Computed values

According to PBEsol on HSE06 geometries, interstitial Cu adjacent to Sr substituting for Hf in m-HfO2 (charge +2, spin 1/2, about C1 symmetry, nucleus: Hf with 7 O at 2.03 to 2.26 Å, 3.12 Å from the atom with the most spin) (remark: the isotropic part lacks core polarization) has an isotropic ¹⁷⁷Hf hyperfine coupling a of -6.52 MHz and an axial ¹⁷⁷Hf hyperfine coupling b (A∥ = a + 2b) of -0.26 MHz.